First-principles data

Crystal, Space group, System, Method, ρ(300 K) [uOhm cm]
Ta5HfN6, P-6m2, -, DFT-PBEsol, 25.8
Mo3NbTa2, R-3m, -, DFT-PBEsol, 34.5
Cu2AsTe, P-6m2, -, DFT (r2SCAN), 19.7
Mo2WTiSi8, P4/mmm, -, DFT (r2SCAN), 22.4
VTa2MoC2, Pm, -, DFT-PBEsol, 20.1
CuPd2, I4/mmm, -, DFT (r2SCAN), 5.4
Mo3V, Immm, -, DFT (r2SCAN), 4.9
Zn2AgMg, I-4m2, -, DFT-PBEsol, 7.4
NbW2Pd3, P4/mmm, -, DFT (r2SCAN), 16.7
ZnTi2Hf, P4/mmm, -, DFT-PBEsol, 50.0
CdNi2Ga, P4/mmm, -, DFT-PBEsol, 8.1
Mo6Ta2Ti, P-31m, -, DFT (r2SCAN), 7.9
Zn2AgSc, F-43m, -, DFT-PBEsol, 22.5
Ir2PdAl3, P4/mmm, on the lattice of Ir2PdGa3, DFT (r2SCAN), 6.9
InScYMg, F-43m, -, DFT (r2SCAN), 31.0
TiMo3, Cmcm, -, DFT (r2SCAN), 8.8